Computed values

formula, case, theory, remark, adiabatic ionization potential [eV]
gaseous nOctSH, name: 1-octanethiol, r²SCAN-D4//ωB97X-D3(BJ), -, 8.22
gaseous B2(OH)4, name: tetrahydroxydiboron, PBE0-D3(BJ)//ωB97X-D3(BJ), the ion is at best metastable, 9.29